Calculated properties

r2SCAN gives a Ga atom (bonded to 4 O; 3.76 Å from the defect) at an O vacancy (charge +2; the missing O was bonded to 2 Ga and 1 Zn; nearest metals Zn at 1.9 Å, Ga at 1.9 Å, Ga at 3.0 Å, Zn at 3.3 Å and Ga at 3.5 Å) in amorphous Ga-Zn oxide (Ga:Zn = 2:1) (remark: such values missed their lab check; a learned potential made the glass) a ⁷¹Ga C_Q of -15.7 MHz and an asymmetry parameter η of the electric field gradient tensor of 0.31.
HSE06 on r²SCAN geometries gives a Ga atom (bonded to 4 O; 3.07 Å from the defect) (the lower in coupling of 2 such) at an O vacancy (charge +2; the missing O was bonded to 1 Ga and 2 Zn; nearest metals Zn at 2.3 Å, Zn at 2.4 Å, Zn at 2.9 Å, Ga at 3.0 Å and Ga at 3.1 Å) in amorphous oxide with a metal composition of In:Ga:Zn = 1:3:6 (remark: such values missed their lab check; a learned potential made the glass; includes a lasting rearrangement of the glass) a ⁷¹Ga C_Q of -18.3 MHz.
HSE06 on r²SCAN geometries gives a Ga atom (with a share of the trapped electrons; neighbours O at 1.88 and 1.92 Å; H at 1.84 Å; nearest metal In at 2.62 Å; 1.84 Å from the defect) at an O vacancy holding one H (charge -1; as H on metal; the missing O was bonded to 3 Ga; nearest metals Ga at 1.9 Å, Ga at 2.1 Å, Ga at 2.2 Å, Ga at 3.2 Å and Ga at 3.3 Å) in non-crystalline In-Ga oxide of metal composition In:Ga = 1:5 (remark: such values missed their lab check; a learned potential made the glass; metals trap two of the electrons, and in HSE06 such forms are almost never as stable as charge +1; the sign means little, as η is near 1) a ⁷¹Ga C_Q of 24.8 MHz and an asymmetry parameter η of the electric field gradient tensor of 0.99.
r2SCAN gives a Ga atom (bonded to 4 O; 2.68 Å from the defect) at interstitial H (charge -1; as a hydroxyl; nearest metals Zn at 2.3 Å, Zn at 2.4 Å, In at 2.6 Å, Ga at 2.6 Å and Ga at 2.7 Å) in amorphous In-Ga-Zn oxide (In:Ga:Zn = 2:3:1) (remark: such values missed their lab check; a learned potential made the glass; metals trap two of the electrons, and in HSE06 such forms are almost never as stable as charge +1; includes a lasting rearrangement of the glass) a ⁷¹Ga C_Q of 8.5 MHz and an asymmetry parameter η of the electric field gradient tensor of 0.87.
HSE06 on r²SCAN geometries gives a Ga atom (bonded to 5 O; 2.97 Å from the defect) at interstitial H (charge +1; as a hydroxyl; nearest metals Ga at 2.4 Å, Ga at 2.4 Å, Ga at 3.0 Å, Ga at 3.1 Å and In at 3.4 Å) in non-crystalline In-Ga oxide of metal composition In:Ga = 1:2 (remark: such values missed their lab check; a learned potential made the glass) a ⁷¹Ga C_Q of 14.5 MHz.
HSE06 on r²SCAN geometries gives a Ga atom (bonded to 4 O; 3.67 Å from the defect) at an O vacancy with one H 2.4 Å away (charge -1; as H on metal; the missing O was bonded to 4 Ga; the metals nearest to the vacant site are Ga at 1.2 Å, Ga at 1.5 Å, Ga at 3.2 Å, Ga at 3.4 Å and Ga at 3.4 Å) in amorphous Ga2O3 (remark: such values missed their lab check; a learned potential made the glass; metals trap two of the electrons) a ⁷¹Ga C_Q of 15.7 MHz.
HSE06 on r²SCAN geometries gives a Ga atom (bonded to 4 O; 2.60 Å from the defect) at interstitial H (charge +1; as a hydroxyl; nearest metals Ga at 2.3 Å, In at 2.5 Å, In at 2.5 Å, Ga at 2.6 Å and Ga at 2.8 Å) in amorphous In-Ga-Zn oxide (In:Ga:Zn = 1:4:1) (remark: such values missed their lab check; a learned potential made the glass) a ⁷¹Ga C_Q of -8.8 MHz.
LAK on r²SCAN geometries predicts that a Ga atom (neighbours O at 1.83, 1.85 and 1.86 Å; H at 1.56 Å; nearest metal Ga at 2.87 Å; 1.56 Å from the defect) at an O vacancy holding one H (charge +1; as H on metal; the missing O was bonded to 2 Ga and 1 Zn; nearest metals Ga at 1.6 Å, Zn at 2.3 Å, Ga at 2.8 Å, Ga at 2.8 Å and Ga at 3.2 Å) in non-crystalline Ga-Zn oxide of metal composition Ga:Zn = 5:1 (remark: such values missed their lab check; a learned potential made the glass) has a ⁷¹Ga C_Q of -21.4 MHz and an asymmetry parameter η of the electric field gradient tensor of 0.45.
r2SCAN predicts that a Ga atom (bonded to 4 O; 3.87 Å from the defect) at interstitial H (charge -1; as H on metal; nearest metals Ga at 1.6 Å, Zn at 2.1 Å, In at 2.8 Å, Zn at 3.0 Å and Zn at 3.2 Å) in amorphous oxide with a metal composition of In:Ga:Zn = 1:2:1 (remark: such values missed their lab check; a learned potential made the glass; usually not the lowest form at this charge) has a ⁷¹Ga C_Q of 20.2 MHz and an asymmetry parameter η of the electric field gradient tensor of 0.61.
r2SCAN gives a Ga atom (bonded to 4 O; 2.22 Å from the defect) at an O vacancy (charge +2; the missing O was bonded to 3 Ga; nearest metals Ga at 1.8 Å, Ga at 2.2 Å, Ga at 2.5 Å, Zn at 2.9 Å and Zn at 3.8 Å) in non-crystalline Ga-Zn oxide of metal composition Ga:Zn = 1:1 (remark: such values missed their lab check; a learned potential made the glass; includes a lasting rearrangement of the glass) a ⁷¹Ga C_Q of 30.9 MHz and an asymmetry parameter η of the electric field gradient tensor of 0.39.
r2SCAN predicts that a Ga atom (with a share of the trapped electrons; neighbours O at 1.87, 1.90 and 2.02 Å; nearest metal Zn at 2.52 Å; 3.63 Å from the defect) at interstitial H (charge -1; as a hydroxyl; nearest metals Ga at 2.4 Å, In at 2.8 Å, Zn at 2.9 Å, Zn at 3.0 Å and Ga at 3.6 Å) in amorphous oxide with a metal composition of In:Ga:Zn = 3:2:1 (remark: such values missed their lab check; a learned potential made the glass; it may ionize in a larger cell; metals trap two of the electrons, and in HSE06 such forms are almost never as stable as charge +1; includes a lasting rearrangement of the glass) has a ⁷¹Ga C_Q of 23.9 MHz and an asymmetry parameter η of the electric field gradient tensor of 0.76.
r2SCAN gives a Ga atom (neighbours O at 1.85, 1.86, 1.94 and 2.05 Å; H at 1.80 Å; nearest metal Ga at 2.91 Å; 1.6 Å from the defect) at an O vacancy holding one H (charge +1; as H on metal; the missing O was bonded to 1 In and 2 Ga; nearest metals Ga at 1.6 Å, In at 2.1 Å, Ga at 2.1 Å, In at 3.5 Å and Ga at 3.7 Å) in non-crystalline In-Ga oxide of metal composition In:Ga = 1:1 (remark: such values missed their lab check; a learned potential made the glass) a ⁷¹Ga C_Q of -14.7 MHz and an asymmetry parameter η of the electric field gradient tensor of 0.70.
r2SCAN predicts that a Ga atom (bonded to 4 O; 3.80 Å from the defect) at an O vacancy with one H 3.4 Å away (charge -1; as H on metal; the missing O was bonded to 1 Ga and 3 Zn; the metals nearest to the vacant site are Zn at 1.5 Å, Ga at 1.6 Å, Zn at 2.8 Å, Zn at 3.3 Å and Zn at 3.4 Å) in amorphous In-Ga-Zn oxide (In:Ga:Zn = 1:1:2) (remark: such values missed their lab check; a learned potential made the glass; metals trap two of the electrons, and in HSE06 such forms are almost never as stable as charge +1) has a ⁷¹Ga C_Q of 20.1 MHz and an asymmetry parameter η of the electric field gradient tensor of 0.88.
HSE06 on r²SCAN geometries gives a Ga atom (bonded to 4 O; 3.25 Å from the defect) at an O vacancy holding one H (charge -1; as H on metal; the missing O was bonded to 2 In, 1 Ga and 1 Zn; nearest metals In at 1.8 Å, Zn at 1.9 Å, Ga at 2.3 Å, In at 2.6 Å and Zn at 3.0 Å) in amorphous InGaZnO4 (remark: such values missed their lab check; a learned potential made the glass; it may ionize in a larger cell; metals trap two of the electrons, and in HSE06 such forms are almost never as stable as charge +1) a ⁷¹Ga C_Q of 20.4 MHz.